Simulation summary

formula; symmetry; system; method; remark; result
Al2 Ge2 Yb1; P-3m1; -; r²SCAN; -; net magnetization 0.00 μ_B/atom
Al1 Ti1; R-3m; -; r²SCAN; the magnetic order is undecided; net magnetization 0.41 μ_B/atom
Ag1 In1 Mg2 Te4; I-42m; -; r²SCAN with spin-orbit coupling; -; "r2SCAN valence-band split-off energy 0.655 eV; r2SCAN spin splitting at the valence band maximum 0.000 meV; CBM spin splitting (r2SCAN) 0.000 meV; linear spin-splitting coefficient at the conduction band minimum (r2SCAN) 0.07 eV Å; relative weight of the Rashba component in the r2SCAN conduction-band-edge spin texture 0.00 %"
Cs3PdBr5; P4/mbm; (100) surface; r²SCAN+rVV10; -; "adsorption energy of CO calculated with this run's functional -0.264 eV; CO bond distance in the adsorbed state 1.134 Å"
Ag2HgSnTe3S; Cm; -; r²SCAN+rVV10; -; calculated energy band gap 0.22 eV
C16 O48 Sn1 Ti7; P-1; -; r²SCANh; -; formation energy -1.92 eV per atom
Hg2 Mg1 Te3; Cc; (010) face; RPBE; relaxed again to a volume 9% larger than its try's; DFT-RPBE adsorption energy E_ads of C 5.14 eV
Cd2 S3 Zn1; Cc; -; r²SCAN+rVV10; -; incompressibility 68 GPa
Fe4 Ga1 Mn1; P-1; -; r²SCAN; -; net magnetization 2.31 μ_B/atom
orthorhombic MgGeN2; Pna2_1; -; r²SCAN; -; formation energy -0.73 eV per atom
Fe1 Se1 Te1; P2_13; -; HSE; -; calculated direct band gap 0.29 eV
Bi1 Cu8 Nb4 O32 Sr8 Y3; P1; -; r²SCAN+U; -; "largest local moment 0.60 μB; volume magnetization μ_0M 0.00 T; energy by which FM order is favored over the best competing order -171 meV per magnetic atom"
Mg1 Ti35; P-6m2; -; DFT-LDA; -; "G 42 GPa; E-modulus 114 GPa"
Y2In; P63/mmc; (21-30) surface; GGA-PBEsol; -; electron work function 3.46 eV
B4 V1 W2; Immm; -; r²SCAN; -; net magnetization 0.00 μ_B/atom
As3 Ga5 Te3; Pmm2; -; the study of doping limits (r²SCAN, against HSE06's band edges); -; "n-type Fermi-level limit below E_C 0.06 eV; p-type Fermi level limit above E_v -0.74 eV; doping limit (lesser of n-type and p-type) -0.74 eV"
Hf2 Ni3 Si4; Cmce; (111) face, no spin; r²SCAN; -; surface formation energy 1.98 J m-2
Ge1 S4 Zn2; I-4; -; HSE; -; "calculated direct band gap 3.10 eV; calculated band gap with SOC 3.07 eV"
Al2 Sr3 Zn3; Cmcm; -; r²SCAN; -; formation energy -0.25 eV per atom
In3 Sb3 Zr10; Fmm2; (100) face; r²SCAN; -; surface formation energy 1.50 J m-2
Cu4 Ge4 La3; Immm; (103) face; r²SCAN; -; surface formation energy 1.25 J m-2
C8 K1; Fddd; -; r²SCAN; -; volume per atom 12.5 Å³/atom
Ba2BeN2; I4/mmm; -; r²SCAN; -; calculated energy band gap 1.13 eV
Ba1 O6 Sr1 W1 Zn1; I-4; -; r²SCAN; -; formation energy -2.70 eV per atom